Calculations on NbTeSe [#11] with r²SCAN+rVV10 yield a formation energy per atom of -0.74 eV atom⁻¹. With r²SCAN, we obtain for Hf3C2N [#164] a formation energy per atom of -1.44 eV atom⁻¹. Calculations on As4Te3Se3 [#8] with optB86b-vdW yield a formation energy per atom of -0.08 eV atom⁻¹. Calculations on NaHf4N5 [#71] with r²SCAN yield a formation energy per atom of -1.73 eV atom⁻¹. Calculations on HfTe4 [#124] with r²SCAN+rVV10 yield a formation energy per atom of -0.58 eV atom⁻¹. Calculations on MoZn5 [Cmmm] with r²SCAN yield a formation energy per atom of 0.00 eV atom⁻¹. Calculations on Sr23Hf4OsO32 [Cmmm] with r²SCAN yield a formation energy per atom of -3.04 eV atom⁻¹. With r²SCAN, we obtain for TiAs2O7 [C2/c] a formation energy per atom of -1.88 eV atom⁻¹. With HSE06+D3, we obtain for Sn(SCN)F [#62] a formation energy per atom of -0.57 eV atom⁻¹. Calculations on sodium tetracyanidoborate [#227] with HSE yield a formation energy per atom of 0.04 eV atom⁻¹. Calculations on Ag12Zn11In12HfSe36 [P1] with r²SCAN+rVV10 yield a formation energy per atom of -0.58 eV atom⁻¹. Calculations on Cu2GaSe2S [#9] with HSE yield a formation energy per atom of -0.47 eV atom⁻¹. Calculations on Li2PbGeO4 [#121] with HSE06+D3 yield a formation energy per atom of -1.82 eV atom⁻¹. With r²SCAN+rVV10, we obtain for monoclinic digallium trisulfide a formation energy per atom of -0.81 eV atom⁻¹. In experiments on it, the formation enthalpy is -516.3 kJ/mol (298 K). Calculations on Li2Mn3Si3O10 [C2/c] with r²SCAN+U yield a formation energy per atom of -2.66 eV atom⁻¹. Calculations on Pb15CrTe16 [#229] with HSE yield a formation energy per atom of -0.44 eV atom⁻¹.